[PBEsol on r²SCAN geometries] trinickel silicide [Pm-3m], point defect Co_i: magnetic moment of Co = 0.3 μB
[optB86b-vdW on r²SCAN geometries] ScAl [Pm-3m], Co on Sc's site: magnetic moment of Co = 0 μB